First-principles data

Calculations on a C atom (bonded to 3 H and N; one of 3 alike) of intact adsorbed NMe3 on pristine Ir(111) (adsorbate coverage of 0.98 per nm²) with r2SCAN on r2SCAN+rVV10 geometries yield a net Bader charge of the carbon atom in the ground state of 0.28 e, a C Bader charge (core-hole state, incl. hole charge) of -0.81 e and a Bader electrons gained by the adsorbate upon core-hole creation (overestimates the charge transfer) of 0.39. With r2SCAN+rVV10, we obtain for the band of the bend of CH bonded to two C and Ru (mixed with the C-C stretch of CH bonded to two C and Ru; the 2nd highest in wavenumber of 7 such; one mode per cell) at the reacting site after the step aniline → NHPh* + H* (aniline dissociates at a bond to H) on bare Ru(0001) surface (1.0 nm² per periodic cell) (remark: the product may have lower forms) a share of the assigned vibration in the band of 61 %. With transition-state theory on optB88-vdW//r2SCAN+rVV10, we obtain for the reaction Ru(tmm)(CO)3 → C7H5O3Ru* + H* (by C-H scission; Ru(tmm)(CO)3 = tricarbonyl(trimethylenemethane)ruthenium) at a full inhibitor layer of butanethiol (bound by BuSH → C4H9S* + ½ H2; 6.1 per nm²) on bare Co(0001) surface (supercell area 1.47 nm², p<sub>gas</sub> = 10 Pa) (remark: not checked against measurements; from a constrained structure, not a true saddle; the inhibitors move aside, over an unknown barrier; the top may be a constrained point on the way into the layer; with estimated vibrations) an activation energy for reaction out of the adsorbed state from the Arrhenius equation at 250 °C of 6.73 eV, a log10 of the rate constant from the adsorbed state in s⁻¹ at 250 °C of -52.4 and a log10 of the reactive sticking probability at 250 °C of -67.4. Calculations on the reaction SiCH3* → CH3* + Si* on Si-terminated ZrSi2(021) (axes c < a < b) with rev-vdW-DF2 yield a C-Si bond length in the transition state (breaking bond) of 2.29 angstrom, a transition-state imaginary-mode wavenumber with immobile slab atoms, sign dropped of 241 cm⁻¹, a q<sub>Bader</sub>(ads) at the TS of -0.33 e and a zero-point energy correction to the forward activation energy of -0.04 eV. With r²SCAN, we obtain for one bromine atom captured by a single vacancy in tungsten (W) (Im-3m) (bromine with 14 W in its first coordination shell) a partial charge on bromine from Bader analysis of -0.64 e and a volume of the Br atom's Bader basin of 16.7 Å3. With r2SCAN-D4//ωB97X-D3(BJ), we obtain for the electron-induced dipolar dissociation of gaseous TaO(OH) into TaO⁺ and OH⁻ (remark: not checked against measurements) a thermodynamic threshold energy at 0 K of 11.30 eV. Calculations on the band of the Hf-F stretch of F bonded to Hf (6 modes per cell) on fluorinated monoclinic HfO2(-111), with 18.3 F per nm² (1.3 nm² per periodic cell) with GGA-PBEsol yield an average interatomic distance in the bonds that stretch of 1.890 angstrom. With LAK ΔSCF on r2SCAN geometries, we obtain for an O atom (of a hydroxyl; neighbours Zn at 2.05 Å (which has 4 O), Zn at 2.09 Å (4 O), Zn at 2.13 Å (5 O); H at 0.968 Å; 0.97 Å from the defect) at interstitial H (charge +1; as a hydroxyl; nearest metals Zn at 2.3 Å, Zn at 2.4 Å, Zn at 2.5 Å, Zn at 2.6 Å and Zn at 2.7 Å) in amorphous oxide of In and Zn in the atomic ratio 1:3 (remark: a learned potential made the glass; without the cell's charged background, about 0.2 eV higher per unit of positive charge) an O 1s core-level binding energy shift relative to the O average in the defect-free film of 1.56 eV. Calculations on an ordered monolayer of the phosphonic acid C12H11O3P (R-PO(OH)2 → RPO3H* + ½ H2, R = biphenyl-4-yl) on pristine Mo(110) (areal density 4.09 nm⁻², 2-molecule supercell) with rev-vdW-DF2 yield an average number of molecule–surface bonds of 3 per molecule and a mean molecule–substrate oxygen–molybdenum bond distance of 2.28 angstrom. With HSE, we obtain for a missing nitrogen atom (VN) in beta-silicon nitride (ground-state configuration in each charge state) (remark: the supercell may bias an open shell's anisotropy; not checked against measurements) a ΔE^f (q = 0, hydrostatic, ΔV/V<sub>0</sub> = -1.5%) of -66 meV, a ΔE^f (q = 0, hydrostatic, ΔV/V<sub>0</sub> = +1.5%) of 41 meV, a change in defect formation energy at +2% biaxial strain in the (001) plane for charge state 0 of 10 meV and an E<sub>form</sub>(ε = -1%) − E<sub>form</sub>(ε = 0), uniaxial σ ∥ [100], q = 0, lowest-energy orientation of -128 meV. Calculations on the second transition state in the aqueous cleavage of the Si-N bond of Si(CH3)(NH2)2-NHSiH3 (a cluster model of SiCN) by water (3 further explicit waters, in pure water, associative path; at this point: H transfer) with B3LYP-D4/C-PCM yield a Si–N distance to the leaving group of 1.946 angstrom and an abs(ν<sub>imag</sub>) of 688 cm⁻¹. Calculations on N-decorated O vacancy near the interface of amorphous Al<sub>2</sub>O<sub>3</sub> on amorphous InGaZn<sub>4</sub>O<sub>7</sub> (within non-crystalline Al<sub>2</sub>O<sub>3</sub>, 0.1 Å from interface no. 1) with TASK (remark: one site in one model; the glass itself may hold the carrier; the same calculation in HSE06 missed its lab check) yield a thermodynamic transition level ε(+1/-1) relative to the valence band maximum of amorphous InGaZn<sub>4</sub>O<sub>7</sub> of 0.65 eV.